Calculated properties

SiV2 (Pnma, no. 62) by r2SCAN meta-GGA → bulk modulus 142 GPa
Dy2MgO6Ti (P2_1/c, no. 14) by GGA-PBEsol → bulk modulus 177 GPa
Co2P (Pnma, no. 62) by r2SCAN meta-GGA → bulk modulus 205 GPa
Cu4TiTe4 (I-42m) by r2SCAN meta-GGA → bulk modulus 57 GPa
AsNa2Te3 (P2_1/c, no. 14) by r2SCAN+rVV10 → bulk modulus 17 GPa
Cu2NiO6Te (Ibca, no. 73) by r2SCAN+U → bulk modulus 167 GPa
ClF2IPb2 (P4mm, no. 99) by r2SCAN+rVV10 → bulk modulus 43 GPa
CaMg6MnO8 (P4/mmm) by r2SCAN+U → bulk modulus 154 GPa
KNaPtTe2 (Cmc2_1, no. 36) by r2SCAN+rVV10 → bulk modulus 29 GPa
LiMgN3SiSr (C2/m, no. 12) by r2SCAN meta-GGA → bulk modulus 107 GPa
Al3Sc4Zn (R-3m, no. 166) by r2SCAN meta-GGA → bulk modulus 82 GPa
Al2VZn (I4/mmm, no. 139) by r2SCAN meta-GGA → bulk modulus 121 GPa
K3SbS4 (Cmc21) by r2SCAN+rVV10 → bulk modulus 19 GPa
ErAuAl4Ge2 (R-3m) by r2SCAN meta-GGA → bulk modulus 93 GPa
Ge6MgMn6 (Cmmm, no. 65) by r2SCAN meta-GGA → bulk modulus 72 GPa
CTaV2 (C2/m, no. 12) by r2SCAN meta-GGA → bulk modulus 223 GPa
MgPd2Si (Cmcm, no. 63) by r2SCAN meta-GGA → bulk modulus 120 GPa
In3Se4 (P-3m1) by r2SCAN meta-GGA → bulk modulus 22 GPa
L12 AgAu3 (Pm-3m) by r2SCAN meta-GGA → bulk modulus 140 GPa
GaGePt (F-43m, no. 216) by r2SCAN meta-GGA → bulk modulus 133 GPa
MgO4Zn3 (Cm, no. 8) by r2SCAN+rVV10 → bulk modulus 147 GPa
AgZn5 (P-62m, no. 189) by r2SCAN+rVV10 → bulk modulus 107 GPa
Ba8Bi4O3 (C2, no. 5) by r2SCAN+rVV10 → bulk modulus 29 GPa
CdIn4SSb4 (I-4, no. 82) by r2SCAN+rVV10 → bulk modulus 47 GPa